r²SCAN run on amorphous In-Zn oxide (In:Zn = 1:3), O atom (bonded to 1 In and 3 Zn; 3.89 Å from the defect) at interstitial H (charge +1; as a hydroxyl; nearest metals Zn at 2.5 Å, In at 2.6 Å, Zn at 2.6 Å, Zn at 2.6 Å and Zn at 2.6 Å) (remark: not checked against measurements; a learned potential made the glass; without the cell's charged background, about 0.2 eV higher per unit of positive charge; with the core hole its sign may differ) finished: initial-state O 1s binding-energy shift (relative to its element's mean in the defect-free film) = 0.01 eV, initial-state O 1s binding-energy shift (relative to the same atom without the defect) = -0.01 eV
r²SCAN run on a-In–Ga–Zn–O with cation ratio In:Ga:Zn = 5:1:6, O atom (bonded to 1 In and 3 Zn; 3.64 Å from the defect) at interstitial H (charge -1; as H on metal; nearest metals Zn at 1.7 Å, Zn at 1.7 Å, Zn at 1.8 Å, In at 2.9 Å and Zn at 3.3 Å) (remark: not checked against measurements; a learned potential made the glass; usually not the lowest form at this charge; includes a lasting rearrangement of the glass; without the cell's charged background, about 0.2 eV higher per unit of positive charge; with the core hole its sign may differ) finished: initial-state O 1s binding-energy shift (relative to its element's mean in the defect-free film) = -0.15 eV, initial-state O 1s binding-energy shift (relative to the same atom without the defect) = -0.02 eV
r²SCAN run on a-In–Ga–Zn–O with cation ratio In:Ga:Zn = 2:1:1, O atom (neighbours Ga at 1.82 Å (which has 4 O), In at 2.08 Å (5 O), In at 2.23 Å (6 O); 3.39 Å from the defect) at an O vacancy (charge 0; the missing O was bonded to 3 In and 1 Zn; nearest metals Zn at 1.7 Å, In at 1.8 Å, In at 2.2 Å, In at 2.6 Å and Zn at 3.5 Å) (remark: not checked against measurements; a learned potential made the glass; with the core hole its sign may differ) finished: initial-state O 1s binding-energy shift (relative to its element's mean in the defect-free film) = 0.06 eV, initial-state O 1s binding-energy shift (relative to the same atom without the defect) = 0.19 eV
r²SCAN run on amorphous InGaZnO4 (cooled at 3 K/ps), O atom (bonded to 1 In and 2 Ga; 3.46 Å from the defect) at interstitial H (charge -1; as a hydroxyl; nearest metals Ga at 2.4 Å, In at 2.5 Å, In at 2.8 Å, In at 3.2 Å and Zn at 3.3 Å) (remark: not checked against measurements; a learned potential made the glass; it may ionize in a larger cell; metals trap two of the electrons, and in HSE06 such forms are almost never as stable as charge +1; includes a lasting rearrangement of the glass; without the cell's charged background, about 0.2 eV higher per unit of positive charge; with the core hole its sign may differ) finished: initial-state O 1s binding-energy shift (relative to its element's mean in the defect-free film) = -0.12 eV, initial-state O 1s binding-energy shift (relative to the same atom without the defect) = 0.08 eV
r²SCAN run on amorphous In-Ga mixed oxide with a molar In-to-Ga ratio of 1:2, O atom (bonded to 2 In and 2 Ga; 3.68 Å from the defect) at an O vacancy (charge +2; the missing O was bonded to 2 In and 1 Ga; nearest metals Ga at 2.1 Å, In at 2.4 Å, In at 2.7 Å, Ga at 3.0 Å and Ga at 3.4 Å) (remark: not checked against measurements; a learned potential made the glass; without the cell's charged background, about 0.2 eV higher per unit of positive charge; with the core hole its sign may differ) finished: initial-state O 1s binding-energy shift (relative to its element's mean in the defect-free film) = 0.07 eV, initial-state O 1s binding-energy shift (relative to the same atom without the defect) = -0.18 eV
r²SCAN run on a-In–Ga–Zn–O with cation ratio In:Ga:Zn = 4:1:1, O atom (bonded to 3 In and 1 Zn; 2.83 Å from the defect) at interstitial H (charge -1; as H on metal; nearest metals Zn at 1.8 Å, In at 1.8 Å, In at 2.8 Å, Ga at 2.9 Å and In at 3.0 Å) (remark: not checked against measurements; a learned potential made the glass; usually not the lowest form at this charge; without the cell's charged background, about 0.2 eV higher per unit of positive charge; with the core hole its sign may differ) finished: initial-state O 1s binding-energy shift (relative to its element's mean in the defect-free film) = -0.12 eV, initial-state O 1s binding-energy shift (relative to the same atom without the defect) = -0.08 eV
r²SCAN run on amorphous Ga-Zn oxide (Ga:Zn = 2:1), O atom (bonded to 3 Ga; 2.57 Å from the defect) at an O vacancy holding two H (charge +2; as one H on metal and a hydroxyl; the missing O was bonded to 3 Ga; nearest metals Ga at 1.6 Å, Ga at 2.0 Å, Ga at 2.7 Å, Ga at 3.4 Å and Ga at 3.4 Å) (remark: not checked against measurements; a learned potential made the glass; includes a lasting rearrangement of the glass; without the cell's charged background, about 0.2 eV higher per unit of positive charge; with the core hole its sign may differ) finished: initial-state O 1s binding-energy shift (relative to its element's mean in the defect-free film) = 0.53 eV, initial-state O 1s binding-energy shift (relative to the same atom without the defect) = 0.25 eV
r²SCAN run on a-In–Ga–Zn–O with cation ratio In:Ga:Zn = 10:1:1, O atom (bonded to 4 In; 3.11 Å from the defect) at an O vacancy holding one H (charge +1; as H on metal; the missing O was bonded to 4 In; nearest metals In at 2.1 Å, In at 2.2 Å, In at 2.3 Å, In at 2.6 Å and In at 3.5 Å) (remark: not checked against measurements; a learned potential made the glass; without the cell's charged background, about 0.2 eV higher per unit of positive charge; with the core hole its sign may differ) finished: initial-state O 1s binding-energy shift (relative to its element's mean in the defect-free film) = 0.27 eV, initial-state O 1s binding-energy shift (relative to the same atom without the defect) = 0.11 eV
r²SCAN run on amorphous In-Zn mixed oxide with a molar In-to-Zn ratio of 2:1, O atom (bonded to 4 In; 3.71 Å from the defect) at interstitial H (charge +1; as a hydroxyl; nearest metals In at 2.4 Å, In at 2.7 Å, In at 2.8 Å, In at 2.9 Å and In at 3.3 Å) (remark: not checked against measurements; a learned potential made the glass; without the cell's charged background, about 0.2 eV higher per unit of positive charge; with the core hole its sign may differ) finished: initial-state O 1s binding-energy shift (relative to its element's mean in the defect-free film) = 0.29 eV, initial-state O 1s binding-energy shift (relative to the same atom without the defect) = 0.07 eV
r²SCAN run on a-In–Ga–Zn–O with cation ratio In:Ga:Zn = 1:2:1, O atom (bonded to 2 In and 1 Ga; 2.92 Å from the defect) at an O vacancy (charge +2; the missing O was bonded to 2 In and 1 Ga; nearest metals In at 2.4 Å, Ga at 2.6 Å, Ga at 2.8 Å, In at 3.0 Å and Ga at 3.2 Å) (remark: not checked against measurements; a learned potential made the glass; without the cell's charged background, about 0.2 eV higher per unit of positive charge; with the core hole its sign may differ) finished: initial-state O 1s binding-energy shift (relative to its element's mean in the defect-free film) = -0.10 eV, initial-state O 1s binding-energy shift (relative to the same atom without the defect) = 0.18 eV
r²SCAN run on a-In–Ga–Zn–O with cation ratio In:Ga:Zn = 1:1:2, O atom (bonded to 2 In and 2 Zn; 3.03 Å from the defect) at an O vacancy holding one H (charge -1; as H on metal; the missing O was bonded to 1 In, 1 Ga and 2 Zn; nearest metals Zn at 2.1 Å, In at 2.3 Å, Zn at 2.3 Å, Ga at 2.5 Å and Ga at 3.4 Å) (remark: not checked against measurements; a learned potential made the glass; metals trap two of the electrons, and in HSE06 such forms are almost never as stable as charge +1; includes a lasting rearrangement of the glass; without the cell's charged background, about 0.2 eV higher per unit of positive charge; with the core hole its sign may differ) finished: initial-state O 1s binding-energy shift (relative to its element's mean in the defect-free film) = 0.61 eV, initial-state O 1s binding-energy shift (relative to the same atom without the defect) = 0.11 eV
r²SCAN run on amorphous In-Ga-Zn oxide (In:Ga:Zn = 2:1:2), O atom (bonded to 2 In and 1 Ga; 2.67 Å from the defect) at an O vacancy (charge +2; the missing O was bonded to 2 In, 1 Ga and 1 Zn; nearest metals Zn at 1.9 Å, Ga at 2.0 Å, In at 2.4 Å, In at 2.6 Å and Ga at 3.3 Å) (remark: not checked against measurements; a learned potential made the glass; without the cell's charged background, about 0.2 eV higher per unit of positive charge; with the core hole its sign may differ) finished: initial-state O 1s binding-energy shift (relative to its element's mean in the defect-free film) = 0.21 eV, initial-state O 1s binding-energy shift (relative to the same atom without the defect) = 0.67 eV